At the AM05 level, Sn2GeSiO8 [Cmm2] (ε_biax = -1% in the (001) plane) shows a hole mass (harmonic mean over directions) of 1.537 m_e, an energy relative to the unstrained cell of 2.007 meV/atom and a mean in-plane stress, positive in tension of -3.189 GPa.

According to r²SCAN+D3(BJ), B2NP [P-6m2] has a hole mass (harmonic mean over directions) of 0.114 m_e.

At the DFT-PBE level, YSc2Al2N5 [R-3m] shows a hole mass (harmonic mean over directions) of 0.448 m_e.

At the DFT-PBEsol level, Cd5STe4 [R3m] (+1.6% uniaxial strain along [11-20], other dimensions held) (remark: doubtful: the gap is so narrow that the bands may be inverted) shows a hole mass (harmonic mean over directions) of 0.112 m_e.

At the DFT-PBEsol level, ScGaAl2Se6 [R3] shows a hole mass (harmonic mean over directions) of 0.779 m_e.

At the DFT-PBEsol level, CdBe4S3Se2 [R3m] shows a hole mass (harmonic mean over directions) of 0.655 m_e, a shear modulus (Hill average) of 43.12 GPa, a Young's modulus (Hill average) of 109.4 GPa, an elastic constant C11 of 134.0 GPa and an elastic constant C12 of 46.92 GPa.

According to optB88-vdW, GeCdZn2O4 [Pm] (remark: doubtful) has a hole mass (harmonic mean over directions) of 1.783 m_e.

At the DFT-PBEsol level, CaIn2P2 [P63/mmc] shows a hole mass (harmonic mean over directions) of 0.134 m_e.

At the DFT-PBE level, La2ScGaO6 [P4/mmm] (remark: doubtful) shows a hole mass (harmonic mean over directions) of 0.808 m_e.

According to SCAN, HfZrTi2S8 [P2/m] has a hole mass (harmonic mean over directions) of 0.656 m_e.

At the DFT-r2SCAN level, Li2TaNbO6 [R-3] shows a hole mass (harmonic mean over directions) of 1.863 m_e.

According to rSCAN, YNbO4 [Cmmm] has a hole mass (harmonic mean over directions) of 2.296 m_e.

At the DFT-r2SCAN level, HfTi2SiO8 [Pm] (uniaxial strain ε = +3% along [010]) shows a hole mass (harmonic mean over directions) of 1.740 m_e, an energy relative to the unstrained cell of 10.27 meV/atom and a uniaxial stress, positive in tension of 10.69 GPa.

At the DFT (LDA) level, ordered Sn0.5Si0.5O2 [C2] (uniaxial strain ε = -0.8% along [010]) (remark: doubtful) shows a hole mass (harmonic mean over directions) of 4.746 m_e.

At the optB86b-vdW level, SiGeSeS3 [P1] (remark: doubtful) shows a hole mass (harmonic mean over directions) of 1.202 m_e.

At the revTPSS level, BaSrTi2O6 [Pm] (+3% uniaxial strain along [100], other dimensions held) (remark: doubtful) shows a hole mass (harmonic mean over directions) of 1.248 m_e.